DFT results

Compound & Symmetry & Case & Theory & Remark & Result \\
\hline
HfZr2TiSi3Ge & Pm & - & PBE & - & formation enthalpy -0.81 eV per atom \\
(100) matlockite-type SrFBr surface & P4/nmm, tetragonal & 8.4 Å thin film & revPBE & doubtful: it includes the strain energy of another functional's geometry & γ_surf 0.25 J/m² \\